PBE0-D3(BJ)//ωB97X-D3(BJ) run on formation of the HOBB(OH)2⁺/OH⁻ ion pair in electron collisions with free B2(OH)4 molecules, parent molecule: tetrahydroxydiboron (remark: not checked against measurements; a structure keeps a stray imaginary mode) finished: thermochemical reaction threshold ΔE(0 K) = 10.82 eV
r2SCAN+rVV10 on r2SCAN geometries run on interstitial Co in organosilicate glass (SiCOH) with a methyl-to-Si ratio of 1, net charge +2, Fermi energy at midgap, cell average over ground-state sites (remark: not checked against measurements; the glass is a bond-switching model) finished: solution energy referenced to bulk Co = 4.64 eV, E_sol (ref. free Co atom) = -0.25 eV
r²SCAN run on InGaZnO4 (indium gallium zinc oxide) (P2/m, monoclinic), O vacancy paired with an Al-for-Zn substitution, cation-ordered structure, O site coordinated by 3 In + 1 Zn (mean distance 2.12 Å), total magnetic moment 0 μB for q = +3 and 1 μB for q = +2 (remark: one charge is never the lowest (negative U); the pair isn't bound at some charges; such values missed their lab check) finished: structural relaxation energy of the q = +3 state from the atomic positions of the q = +2 state = 0.84 eV, Huang–Rhys S of the final charge state +3 after a vertical transition at the geometry of charge state +2 = 32, effective harmonic phonon energy of the q = +3 potential energy curve in the +3/+2 configuration coordinate diagram = 21 meV, effective harmonic phonon energy of the q = +2 potential energy curve in the +3/+2 configuration coordinate diagram = 18 meV, FWHM at 0 K of the luminescence from hole capture by a centre of charge +2 = 0.42 eV
r2SCAN+rVV10 run on H2O2 at the mono-H-terminated Si(111) surface, one H per topmost Si, molecular adsorbate, areal density 0.87 nm⁻² (remark: not checked against measurements; at best metastable, as a reacted form is lower in r2SCAN+rVV10) finished: E_ads (negative for stable adsorption) = -0.20 eV
LAK on r2SCAN geometries run on InP (F-43m) with Si on 3.12% of the P sites (6.1×10²⁰ cm⁻³), periodic array of neutral dopants, at the undoped r2SCAN+rVV10 lattice, no spin-orbit coupling (remark: not checked against measurements) finished: εv − εF = 0.141 eV, εc − εF = 1.667 eV
optB88-vdW//rev-vdW-DF2 run on H adatom on Mo(321) precovered with 10.8 H atoms per nm², slab cell with a surface area of 1.67 nm² (remark: the same calculation in rev-vdW-DF2 missed its lab check on clean surfaces; the clean surface's cell may differ in width) finished: adsorption energy penalty vs. the clean surface (positive = weaker binding) = 0.42 eV
HSE06 on r2SCAN geometries run on Ge (germanium) (Fd-3m, cubic), under [100] uniaxial tensile stress (remark: the same calculation in r2SCAN missed its lab check; a rough estimate, from a coarse k-mesh) finished: tensile σ_ideal (estimated at r2SCAN ε_peak) = 18.8 GPa
r2SCAN with a full core hole run on amorphous ternary oxide containing indium and zinc in a mole ratio of 1 to 1, O atom (neighbours In at 2.01 Å (which has 5 O), Zn at 2.08 Å (4 O), In at 2.12 Å (6 O), In at 2.38 Å (6 O)), defect-free, melt-quenched sample 2, broadened by 1 eV, energy scale aligned to the experimental peak of ZnO (remark: such values missed their lab check; a learned potential made the glass) finished: rising-edge energy at 0.25 Mb in the O K-edge absorption spectrum = 531.11 eV, E_centroid (O K-edge XAS, 528–548 eV) = 538.44 eV, X-ray absorption peak energy Ep (O K edge, 1st of 3 peaks) = 533.3 eV, energy of the 2nd of 3 maxima in the oxygen K-edge X-ray absorption spectrum = 538.3 eV, O K-edge XANES peak position (peak 3 of 3) = 544.1 eV
HSE06 (relaxed in HSE06) run on O interstitial in 3:1:1 (In:Ga:Zn) amorphous In-Ga-Zn oxide, at a site where it rests at charge 0 as a peroxide ion, with O bonded to Zn at 2.01 Å, Zn at 2.01 Å, Zn at 2.09 Å, and O bonded to Zn at 1.95 Å, In at 2.42 Å, Zn at 2.46 Å, Fermi level at the conduction band minimum, against ½O2 (remark: a learned potential made the glass; not checked against measurements, and a related check on crystals missed; one site in one model) finished: E^f (q = 0) = 1.04 eV, E^f (q = -1) = 0.64 eV, E^f (q = -2) = -0.57 eV
ωB97M-V//ωB97X-D3(BJ) run on gas-phase dissociation GeMe3(iPr) → GeMe2(iPr) + CH3 (remark: not checked against measurements) finished: bond dissociation energy at 0 K = 3.44 eV
DFT-LDA run on wurtzite AlN with Mg on 8.33% of the cation sites and Hf on 8.33% of the cation sites, (0001) film at 0% biaxial strain, one quasi-random Al40Mg4Hf4N48 cell (remark: the same calculation in r2SCAN+rVV10 missed its lab check) finished: k_t² = 12.9 %
scalar-relativistic CCSD(T) run on palladium–lanthanum neutral-atom pair in isolation, lowest electronic state found, classical scattering, repulsive part of the potential, vs. center-of-mass energy (remark: not checked against measurements) finished: σMT(E = 100 eV) = 5.12 Å², σMT(E = 300 eV) = 3.46 Å², σMT(E = 1000 eV) = 2.02 Å²
a collision-limit estimate on ωB97M(2)//PBE0-D3(BJ) run on the gas-phase reaction BBr3 → BBr2 + Br (remark: not checked against measurements) finished: upper limit of log10 k∞ (k∞ in s⁻¹) at 200 °C = -28.6, upper limit of log10 k∞ (k∞ in s⁻¹) at 300 °C = -20.6, upper limit of log10 k∞ (k∞ in s⁻¹) at 400 °C = -15.0
binary-encounter-Bethe (BEB) theory on Hartree-Fock orbitals with an ωB97M-V threshold run on gaseous SiMe3(NHtBu), name: (tert-butylamino)trimethylsilane (remark: not checked against measurements) finished: peak value of the total electron ionisation cross-section Q_ion = 24.6 Å², peak position of the electron-impact ionization cross section = 74 eV
DD-PBE0 on HSE06 geometries run on HfZrO4 (hafnium zirconate) (Pc, monoclinic), O vacancy, polar orthorhombic phase, Hf and Zr in alternate (001) planes, charge +1, spin 1/2, on the O site with 1 Hf and 2 Zr at a mean 2.11 Å, about C1 symmetry, nucleus: Hf with 7 O at 2.04 to 2.27 Å, 6.48 Å from the atom with the most spin (remark: the isotropic part lacks core polarization) finished: A_iso(¹⁷⁷Hf) = 15.4 MHz, axial part (A∥ − A_iso)/2 of the ¹⁷⁷Hf hyperfine tensor = 0.49 MHz
r²SCAN run on Ru (elemental ruthenium) (P63/mmc, hexagonal), substitutional Cu dopant finished: ΔV_rel, 216-site supercell = -1.2 Å3, shortest defect–Ru distance = 2.65 angstrom, Q_Bader(Cu), defect atom = 0.07 e